According to transition-state theory on r²SCAN+rVV10, bis(acetylacetonato)dioxomolybdenum adsorbed on TiN(111) surface with a full O monolayer at bulk-continuation N sites, one in three O present as O-H (in-plane cell area 1.62 nm², pressure of the gas 10 Pa) (remark: not checked against measurements; includes a rearrangement of the surface) has a log10 of the equilibrium fractional coverage of the molecular (non-dissociated) precursor state at 250 °C, ignoring its reactions of -0.3.

According to transition-state theory on rev-vdW-DF2//r²SCAN+rVV10, MoO2Cl2 adsorbed on a full inhibitor layer of bis(dimethylamino)dimethylsilane (bound by SiMe2(NMe2)2 + H* → SiC4H12N* + C2H7N; 2.0 per nm²), less one molecule per cell, on amorphous MoO3, OH coverage 4.1 nm⁻² (native MoOx model) (in-plane cell area 1.46 nm², pressure of the gas 10 Pa) (remark: not checked against measurements; one patch of a glass that a learned potential made; with estimated vibrations) has a log10 of the equilibrium fractional coverage of the molecular (non-dissociated) precursor state at 400 °C, ignoring its reactions of -9.1.

At the transition-state theory on r²SCAN+rVV10 level, RuO4 adsorbed on (OH + H)/Si(100)-(2×1) (1 OH and 1 H per dimer, all OH on the same side of the row) (in-plane cell area 1.18 nm², pressure of the gas 10 Pa) (remark: not checked against measurements; a lower, reacted state exists; an electron probably moves on adsorption) shows a log10 of the equilibrium fractional coverage of the molecular (non-dissociated) precursor state at 250 °C, ignoring its reactions of -4.1.

According to transition-state theory on r²SCAN+rVV10, (cyclopentadienyl)tris(dimethylamido)hafnium adsorbed on clean c-TaN(100), distorted (in-plane cell area 1.54 nm², pressure of the gas 10 Pa) (remark: not checked against measurements; a structure isn't fully relaxed; includes a rearrangement of the surface; the ideal slab's distortion is peculiar to this cell) has a log10 of the equilibrium fractional coverage of the molecular (non-dissociated) precursor state at 250 °C, ignoring its reactions of 0.0.

According to transition-state theory on optB88-vdW//r²SCAN+rVV10, triisobutylaluminium adsorbed on bare Cu(111) (1.48 nm² cell, gas at 10 Pa) (remark: not checked against measurements) has a log10 of the equilibrium fractional coverage of the molecular (non-dissociated) precursor state at 250 °C, ignoring its reactions of 0.0.

According to transition-state theory on HSE06-D3(BJ)//r²SCAN+rVV10, (cyclopentadienyl)tris(dimethylamido)hafnium adsorbed on a full inhibitor layer of benzotriazole (bound by benzotriazole + OH* → C6H4N3* + H2O; 4.2 per nm²) on amorphous HfO2 film surface with an areal OH density of 6.7/nm² (in-plane cell area 1.19 nm², pressure of the gas 10 Pa) (remark: not checked against measurements; one patch of a glass that a learned potential made; with estimated vibrations) has a log10 of the equilibrium fractional coverage of the molecular (non-dissociated) precursor state at 250 °C, ignoring its reactions of -6.9.

At the transition-state theory on optB88-vdW//r²SCAN+rVV10 level, bis(1-dimethylamino-2-propoxo)nickel adsorbed on a full inhibitor layer of (dimethylamino)trimethylsilane (bound by SiMe3(NMe2) + H* → SiC3H9* + C2H7N; 0.7 per nm²) on methylated a-SiO2 slab modeling SiOCH, bearing 2.8 Si-CH3 groups and 1.4 OH groups per nm² (in-plane cell area 1.45 nm², pressure of the gas 10 Pa) (remark: not checked against measurements; one patch of a glass that a learned potential made; the slab may have a lower form; with estimated vibrations) shows a log10 of the equilibrium fractional coverage of the molecular (non-dissociated) precursor state at 250 °C, ignoring its reactions of -4.4.

At the transition-state theory on rev-vdW-DF2//r²SCAN+rVV10 level, MoF6 adsorbed on a full inhibitor layer of ethanol (bound by EtOH → C2H5O* + ½ H2; 5.9 per nm²) on bare (110) face of molybdenum (in-plane cell area 1.54 nm², pressure of the gas 10 Pa) (remark: not checked against measurements; the adsorbed precursor is ionized, so this holds only at about one per cell; with estimated vibrations) shows a log10 of the equilibrium fractional coverage of the molecular (non-dissociated) precursor state at 400 °C, ignoring its reactions of 0.0.

According to transition-state theory on rev-vdW-DF2//r²SCAN+rVV10, tricarbonyl(trimethylenemethane)ruthenium adsorbed on a full inhibitor layer of phenol (bound by phenol → C6H5O* + H*; 1.7 per nm²), less one molecule per cell, on non-crystalline Si3N4 with 4.3 surface NH2 and 4.3 surface NH per square nanometer (in-plane cell area 1.16 nm², pressure of the gas 10 Pa) (remark: not checked against measurements; one patch of a glass that a learned potential made; the slab has a lower form; with estimated vibrations) has a log10 of the equilibrium fractional coverage of the molecular (non-dissociated) precursor state at 250 °C, ignoring its reactions of -8.2.

According to transition-state theory on optB88-vdW//r²SCAN+rVV10, dicarbonyl(methylcyclopentadienyl)(nitrosyl)molybdenum adsorbed on a full inhibitor layer of butanethiol (bound by BuSH → C4H9S* + ½ H2; 6.1 per nm²), less one molecule per cell, on bare W(110) (1.48 nm² cell, gas at 10 Pa) (remark: not checked against measurements; it binds more strongly between the inhibitors; the reference layer relaxed to a lower form; with estimated vibrations) has a log10 of the equilibrium fractional coverage of the molecular (non-dissociated) precursor state at 250 °C, ignoring its reactions of -6.7.

According to transition-state theory on r²SCAN+rVV10, bis(2,4-dimethylpentadienyl)ruthenium adsorbed on amorphous Al2O3 film surface with an areal OH density of 7.2/nm² (in-plane cell area 2.22 nm², pressure of the gas 10 Pa) (remark: not checked against measurements; one patch of a glass that a learned potential made; the slab has a lower form) has a log10 of the equilibrium fractional coverage of the molecular (non-dissociated) precursor state at 250 °C, ignoring its reactions of -3.7.

At the transition-state theory on optB88-vdW//r²SCAN+rVV10 level, HfCl4 adsorbed on a full inhibitor layer of butylphosphonic acid (bound by BuPO3H2 + OH* → PC4H10O3* + H2O; 1.4 per nm²), less one molecule per cell, on a-WO3 with 4.1 OH/nm² (W native oxide model) (in-plane cell area 1.46 nm², pressure of the gas 10 Pa) (remark: not checked against measurements; one patch of a glass that a learned potential made; with estimated vibrations) shows a log10 of the equilibrium fractional coverage of the molecular (non-dissociated) precursor state at 250 °C, ignoring its reactions of -2.3.

According to transition-state theory on r²SCAN+rVV10, bis(cyclopentadienyl)dimethylhafnium adsorbed on a full inhibitor layer of bis(dimethylamino)dimethylsilane (bound by SiMe2(NMe2)2 → SiC6H17N2* + ½ H2; 1.9 per nm²), less one molecule per cell, on bare Ru(0001) (1.57 nm² cell, gas at 10 Pa) (remark: not checked against measurements; with estimated vibrations) has a log10 of the equilibrium fractional coverage of the molecular (non-dissociated) precursor state at 250 °C, ignoring its reactions of -0.2.